DFT results

MnTiBr5 (space group Cm) by r2SCAN+U+rVV10 -> E_f -1.31 eV atom⁻¹